First-principles data

crystal & space group & case & functional & remark & e²qQ/h (⁹¹Zr) [MHz] & EFG asymmetry parameter η \\
\hline
monoclinic ZrO2 & P21/c & Se on O's site, charge -1, spin 1/2, on the O site with 3 Zr at a mean 2.09 Å, about C1 symmetry, nucleus: Zr with 6 O at 2.14 to 2.27 Å and 1 Se at 2.49 Å, with the most spin & HSE06 & not checked against measurements & -27.8 & 0.74 \\